Formula; System; Functional; Remark; Result
nitrided Si(001)/SiO2 stack; "Si atom (bonded to 2 N at 1.73 to 1.75 Å and 2 Si at 2.34 to 2.36 Å; bonded to the added N; 1.2 Å into the Si from the interface) at a regular Si-Si bond with added NH (charge 0; 0.8 Å into the Si from the interface) in a stack"; PBEsol ΔSCF on HSE06 geometries; "atoms' shifts narrowly missed their lab check; one small model of the interface; the frozen core made Si's shifts 12% too large in test molecules"; "core-level Si 2p binding-energy shift (relative to the same atom without the defect) 0.25 eV; initial-state part of the Si 2p shift (relative to the same atom without the defect) -0.04 eV; final-state (screening) part of the Si 2p shift (relative to the same atom without the defect) 0.29 eV"
SiO2 on a 4H-SiC(11-20) substrate; "Si atom (bonded to 1 H at 1.46 Å, 2 O at 1.63 to 1.64 Å and 1 C at 1.88 Å; 1.7 Å from the defect's centre; 0.7 Å into the amorphous SiO2 from the interface) at an O vacancy (charge +2; 1.7 Å into the amorphous SiO2 from the interface) in a stack"; r2SCAN ΔSCF on HSE06 geometries; "atoms' shifts narrowly missed their lab check; one small model of the interface; a bond of the stack has broken; the frozen core made Si's shifts 12% too large in test molecules; includes this model's interface dipole"; core-level Si 2p binding-energy shift (relative to the mean line inside the 4H-SiC without the defect) 2.18 eV